First-principles data

We ran LDA on Sn2ZrS4Te2 [P-3m1, No. 164] (at 6 gigapascals) and found that its volume per atom is 21.3 Å3/atom.

When Cs2SnCl2At2 [I4/mmm, No. 139] is calculated with PBEsol, the computed lowest direct band-gap energy E_dir is 1.313 eV.